We ran PBEsol ΔSCF on r2SCAN+rVV10 geometries on an O atom (in C6H18N3O3Sn; bonded to 2 O) of the adsorbed product of the step O-Sn(NMe2)3* + O3 → O-Sn(NMe2)2(NMeCH2-OOOH)* (earlier: Sn(NMe2)4 binds at O-H and loses NMe2 as HNMe2) on α-cristobalite SiO2(101) with 4.9 single silanols per nm² (coverage 0.61 per nm²) (remark: its lab check passed, but had no case like this; the product may have lower forms; less sure, as electrons probably drifted into a level that the hole pulls down) and found that its O 1s core ionization energy (relative to the vacuum level of the surface with no adsorbate, calibrated using one experimental peak) is 540.97 eV and its ΔE$_{B}$(O 1s) relative to the substrate line is 3.03 eV. We ran HSE06 ΔSCF on r2SCAN+rVV10 geometries on an O atom (in C7H12HfNO; bonded to H and Hf, and to Hf of the surface) of the adsorbed product of the step O-Hf(C5H5)(NMe2)2* + H2O → O-Hf(C5H5)(NMe2)(OH)* + HNMe2 (earlier: HfCp(NMe2)3 binds at O-H and loses NMe2 as HNMe2) on surface-hydroxylated m-HfO$_{2}$($\bar{1}$11) (2.3 OH_t and 2.3 OH_br per nm²) (coverage 0.76 per nm²) (remark: its lab check passed, but had no case like this; the product may have lower forms) and found that its O 1s core ionization energy (relative to the vacuum level of the surface with no adsorbate, calibrated using one experimental peak) is 537.31 eV and its ΔE$_{B}$(O 1s) relative to the substrate line is 2.11 eV. When a surface O atom (bonded to 2 Al, and to Ti of the adsorbate; accepting an H bond from O; 2.4 Å below the adsorbate-free surface's top heavy atom) beside intact adsorbed TiCl4 on a-Al$_{2}$O$_{3}$ (7.2 OH/nm²) (coverage 0.90 per nm²) is calculated with HSE06 ΔSCF on r2SCAN+rVV10 geometries (remark: its lab check passed, but had no case like this; one small patch, and a learned potential made the glass; the surface is metastable, as it has a lower form), the O 1s core ionization energy (relative to the vacuum level of the surface with no adsorbate, calibrated using one experimental peak) is 536.05 eV and the ΔE$_{B}$(O 1s) relative to the substrate line is 0.06 eV.